Computed values

According to PBE0-D3(BJ)//ωB97X-D3(BJ), the reactant-complex minimum on the gas-phase potential energy surface for MoCl5 + HOSiH2OSiH2OH → Mo(OSiH2OSiH2OH)Cl4 + HCl (doublet; second reactant: a molecular model of a pair of neighbouring silanols; surface modeled: silica) (remark: not checked against measurements) has an enthalpy at 298 K relative to the separated reactants of -67.6 kJ/mol.